Relaxed structures from a DFT study of Ni(dmap)2 adsorbed on Al-terminated Ni2Al3(10-11)

They can include metastable forms and reference structures, such as a clean host or a free molecule. Learned potentials proposed many of the starting structures, and made any amorphous part.

A slab (Al96C10H24N2Ni49O2), relaxed in rev-vdW-DF2 with the first 80 atoms held:
183
Lattice="14.4624 0 0 -5.5086 13.3723 0 0 0 27.5" pbc="T T F"
Al 3.022 0.398 6
Al 11.372 2.069 6
Al 5.26 3.741 6
Al -0.852 5.412 6
Al 7.498 7.084 6
Al 1.386 8.755 6
Al 9.737 10.427 6
Al 3.625 12.099 6
Al 5.679 1.039 6.108
Al 8.526 1.554 6.054
Al -0.432 2.711 6.108
Al 2.414 3.226 6.054
Al 7.918 4.382 6.108
Al 10.764 4.897 6.054
Al 1.806 6.054 6.108
Al 4.652 6.569 6.054
Al 10.156 7.725 6.108
Al -1.46 8.24 6.054
Al 4.044 9.397 6.108
Al 6.891 9.912 6.054
Al -2.068 11.068 6.108
Al 0.779 11.583 6.054
Al 6.283 12.74 6.108
Al -5.333 13.255 6.054
Ni 1.365 1.507 7.418
Ni 9.716 3.178 7.418
Ni 3.604 4.85 7.418
Ni -2.508 6.521 7.418
Ni 5.842 8.193 7.418
Ni -0.27 9.864 7.418
Ni 8.081 11.536 7.418
Ni 1.969 13.207 7.418
Ni 10.133 0.478 7.528
Ni 4.022 2.149 7.528
Ni 12.372 3.821 7.528
Ni 6.26 5.492 7.528
Ni 0.148 7.164 7.528
Ni 8.498 8.835 7.528
Ni 2.386 10.507 7.528
Ni -3.725 12.178 7.528
Al 5.819 0.945 8.839
Al -0.292 2.617 8.839
Al 8.058 4.288 8.839
Al 1.946 5.96 8.839
Al 10.296 7.631 8.839
Al 4.184 9.303 8.839
Al -1.928 10.974 8.839
Al 6.423 12.646 8.839
Al 2.973 0.43 8.892
Al 8.477 1.587 8.946
Al 11.324 2.102 8.892
Al 2.365 3.258 8.946
Al 5.212 3.773 8.892
Al 10.716 4.929 8.946
Al -0.9 5.445 8.892
Al 4.604 6.601 8.946
Al 7.45 7.116 8.892
Al -1.508 8.273 8.946
Al 1.338 8.788 8.892
Al 6.843 9.944 8.946
Al 9.689 10.459 8.892
Al 0.73 11.616 8.946
Al 3.577 12.131 8.892
Al -5.381 13.287 8.946
Ni 10.275 0.383 10.257
Ni 4.163 2.054 10.257
Ni 12.514 3.726 10.257
Ni 6.402 5.397 10.257
Ni 0.29 7.069 10.257
Ni 8.64 8.74 10.257
Ni 2.529 10.412 10.257
Ni -3.583 12.083 10.257
Ni 12.932 1.025 10.366
Ni 6.82 2.696 10.366
Ni 0.708 4.368 10.366
Ni 9.058 6.04 10.366
Ni 2.946 7.711 10.366
Ni -3.166 9.383 10.366
Ni 5.185 11.054 10.366
Ni -0.927 12.726 10.366
Al 8.608 1.494 11.648
Al 2.491 3.19 11.632
Al 10.842 4.847 11.641
Al 6.951 9.863 11.63
Al 0.847 11.532 11.63
Al 5.799 0.946 11.718
Al -0.31 2.639 11.721
Al 8.011 4.318 11.739
Al 4.741 6.495 11.711
Al 7.399 7.161 11.74
Al 10.273 7.646 11.692
Al -1.349 8.18 11.698
Al 4.177 9.294 11.701
Al 9.626 10.482 11.745
Al -1.976 11.019 11.741
Al 6.385 12.667 11.724
Al -5.241 13.201 11.663
Al 2.95 0.466 11.79
Al 11.292 2.127 11.775
Al 5.167 3.79 11.763
Al -0.957 5.468 11.762
Al 1.89 6.001 11.788
Al 1.328 8.829 11.771
Al 3.532 12.144 11.79
Ni -3.016 9.292 13.132
Ni 13.098 0.93 13.183
Ni 7.001 2.576 13.184
Ni 0.911 4.246 13.221
Ni 9.231 5.922 13.166
Ni -0.358 9.911 13.163
Ni 5.361 10.929 13.223
Ni 1.283 1.548 13.282
Ni 9.664 3.236 13.267
Ni 3.562 4.933 13.327
Ni -2.617 6.642 13.284
Ni 3.11 7.554 13.261
Ni 5.723 8.233 13.302
Ni 7.988 11.602 13.254
Ni -0.74 12.575 13.273
Ni 1.873 13.264 13.299
Al 2.812 2.958 14.347
Al 7.253 9.661 14.345
Al 5.528 1.149 14.446
Al 8.781 1.398 14.434
Al 5.379 3.859 14.436
Al 11.067 4.759 14.418
Al -0.786 5.579 14.419
Al 7.438 6.955 14.392
Al 9.987 7.837 14.413
Al 1.238 8.549 14.44
Al 3.823 9.489 14.392
Al 9.802 10.519 14.422
Al 1.12 11.277 14.359
Al 2.974 0.255 14.498
Al 11.405 2.077 14.495
Al -0.502 2.817 14.472
Al 7.966 4.365 14.535
Al 3.659 12.126 14.51
Al 6.233 12.789 14.489
Al -5.173 13.138 14.491
Al -2.004 10.977 14.624
Al 1.88 5.913 14.729
Al 4.781 6.535 14.742
Al -1.4 8.298 14.704
Ni 0.131 7.088 15.99
O -1.682 9.729 16.03
O 1.736 5.734 16.532
H 6.421 8.219 16.815
H 4.786 8.94 16.894
H 3.654 3.884 17.01
N 4.841 6.81 17.017
H -2.829 7.458 17.131
H -3.477 9.619 17.053
H 6.779 5.977 17.188
C 5.436 8.146 17.294
C -2.382 9.553 17.26
H 5.476 4.794 17.352
H 2.998 7.709 17.446
C 5.777 5.814 17.605
C 2.548 5.65 17.68
H -1.771 5.572 17.759
C 3.548 6.809 17.773
N -0.865 7.484 17.813
C -2.215 8.114 17.774
H -2.413 11.637 17.779
H 2.183 3.552 17.942
C 3.053 4.221 17.868
H 0.341 9.187 18.149
C -2.046 10.694 18.214
H -0.108 5.584 18.387
C -1.059 6.129 18.384
H 5.545 8.286 18.385
H -0.966 10.801 18.379
H 1.895 5.852 18.556
H 5.806 5.937 18.703
C 0.059 8.261 18.663
H 3.653 4.116 18.786
H 3.811 6.946 18.842
H 0.966 7.672 18.843
H -2.653 8.076 18.795
H -2.545 10.551 19.184
H -1.454 6.192 19.418
H -0.405 8.501 19.641
